{"formula": "orthorhombic Bi2Fe4O9", "sg": "Pbam, No. 55", "experiment": "band gap 2.1 eV (approximate value)", "xc": "HSE06 hybrid DFT", "computed band-gap energy [eV]": 3.59}
{"formula": "triclinic C12H5N18", "sg": "P-1, No. 2", "xc": "r2SCAN+rVV10", "remark": "the magnetic order is undecided", "net spin moment [Bohr magnetons per atom]": 0.03}
{"formula": "monoclinic CrMnSi2", "sg": "P21, No. 4", "xc": "r2SCAN meta-GGA", "ΔHf [eV atom⁻¹]": -0.26}
{"formula": "tetragonal Mn7Ni9", "sg": "I4/mmm, No. 139", "xc": "r2SCAN meta-GGA", "modulus of rigidity [GPa]": 91, "E [GPa]": 229}